## InGa4P3As2 (space group R3m)
LDA results
formation energy: -0.3 eV per atom

## Zn$_{2}$GeSiN$_{4}$ (space group I$\bar{4}$2m, No. 121)
r2SCAN results
formation energy: -0.6 eV per atom

## Be$_{4}$CdMgTe$_{6}$ (space group P3m1, No. 156)
r2SCAN results
formation energy: -0.5 eV per atom

## PdPtSe$_{4}$ (space group P2$_{1}$/c, No. 14)
TM results
remark: doubtful: it includes the strain energy of another functional's geometry
formation energy: -0.2 eV per atom